Computed values

We ran HSE06 on LaAu (P63/mmc) and found that its V/N is 30.7 Å^3/atom. We ran HSE06+D3 on C2Cl3N (Cmc2_1) (at 3 GPa) and found that its electron band mass is 1.11 m₀. When KGaSnS4 (I-4) is calculated with r2SCAN, the ΔH_f is -0.88 eV atom⁻¹. We ran PBEsol on Ir2Sb5O12 (C2/m) and found that its D_calc is 7.944 g/cm³, its average nearest-neighbor distance ⟨d_NN⟩ is 2.043 Å, its cell length a is 12.74 Å, its b lattice parameter is 6.347 Å, its unit cell dimension c is 6.563 Å and its lattice parameter β (conventional cell) is 110.9 degrees.